Calculated properties

BaMg2OsH8 (P42/mmc) by DFT (r2SCAN) -> magnitude of the Mg quadrupole coupling constant 6.99 MHz, highest Mg NQR frequency 2.05 MHz
trigonal InGeIrO$_{6}$ (P-31c, #163) by DFT (r2SCAN) -> magnitude of the Ge quadrupole coupling constant 10.8 MHz, highest Ge NQR frequency 1.81 MHz, O-site V$_{zz}$ -8.58 ×10²¹ V/m², EFG asymmetry parameter η at the O site 0.32, magnitude of the O quadrupole coupling constant 5.31 MHz, highest O NQR frequency 1.56 MHz